First-principles data

In₄Ga₃PAs₆ (P1), neutral indium antisite on the gallium site (site 1 of 3), 28-atom cell, chemical potentials of the pure elements by DFT-r2SCAN => defect formation enthalpy ΔHf 0.16 eV
Ti₅In₂Sb (I4/mmm), neutral antimony antisite on the titanium site (next to 4 In, 2 Sb and 6 Ti), 32-atom cell, chemical potentials of the pure elements by DFT-PBEsol => defect formation enthalpy ΔHf 0.93 eV
Y₈IrZn₂ (P1̄), neutral yttrium antisite on the zinc site, 33-atom cell, chemical potentials of the pure elements by DFT-HSE06 (remark: doubtful: it includes the strain energy of another functional's geometry) => defect formation enthalpy ΔHf 2.07 eV
ordered GeS₀.₃₇₅Se₀.₆₂₅ (P1), neutral germanium-site vacancy (site 6 of 6), 32-atom cell, chemical potentials of the pure elements by DFT (LDA) (remark: doubtful: it includes the strain energy of another functional's geometry) => defect formation enthalpy ΔHf 1.71 eV
Y3Pd3Ag2 (P63/mcm), neutral Y-on-Pd antisite, 32-atom cell, from the pure elements by DFT-HSE06 (remark: doubtful: it includes the strain energy of another functional's geometry) => defect formation enthalpy ΔHf 2.36 eV
Hg₂Zn₄SeTe₅ (P3m1), neutral zinc antisite on the mercury site (next to 3 Se and 1 Te), 48-atom cell, chemical potentials of the pure elements by DFT (LDA) (remark: doubtful: it includes the strain energy of another functional's geometry) => defect formation enthalpy ΔHf -0.41 eV
HfTiMoCu (P4mm), neutral molybdenum antisite on the hafnium site, 32-atom cell, chemical potentials of the pure elements by DFT-r2SCAN => defect formation enthalpy ΔHf 0.64 eV
ScCoCuIn (F-43m), neutral Cu vacancy, 32-atom cell, from the pure elements by DFT-r2SCAN => defect formation enthalpy ΔHf 0.75 eV
hexagonal LaH₃O₃, neutral lanthanum-site vacancy, 28-atom cell, chemical potentials of the pure elements by mBEEF (remark: doubtful: it includes the strain energy of another functional's geometry) => defect formation enthalpy ΔHf 14.70 eV
Ti₃Te (Pm3̄n), neutral boron interstitial, 32-site supercell, μ_Ti at the Ti-rich limit by DFT-r2SCAN => defect formation enthalpy ΔHf 1.77 eV
LaPdMnGe₂ (I4̄m2), neutral palladium antisite on the lanthanum site, 25-atom cell, chemical potentials of the pure elements by PET-OMat-S (machine-learned potential) => defect formation enthalpy ΔHf 3.18 eV
SrAuBiSe3 (P21/m), neutral Se vacancy (next to 2 Bi, 2 Se and 3 Sr), 24-atom cell, from the pure elements by MACE-MPA-0 (machine-learned potential) => defect formation enthalpy ΔHf 1.65 eV
RbSO2H (C2/m), neutral Rb vacancy (5-fold site), 40-atom cell, from the pure elements by MACE-MPA-0 (machine-learned potential) => defect formation enthalpy ΔHf 3.34 eV
InGa₇P₅As₃ (Pm), neutral oxygen interstitial, 32-atom cell, chemical potentials of the pure elements by PBEsol+D3(BJ) (remark: doubtful: it includes the strain energy of another functional's geometry) => defect formation enthalpy ΔHf -1.23 eV
CrFeCo₂ (P4/mmm), neutral chromium-site vacancy, 32-atom cell, chemical potentials of the pure elements by DFT-r2SCAN (remark: doubtful: the run may have ended in a false, metastable or unconverged electronic or spin state) => defect formation enthalpy ΔHf 5.75 eV
TiTaNb₂N₄ (P4mm), neutral titanium-site vacancy, 32-atom cell, chemical potentials of the pure elements by DFT-r2SCAN => defect formation enthalpy ΔHf 2.10 eV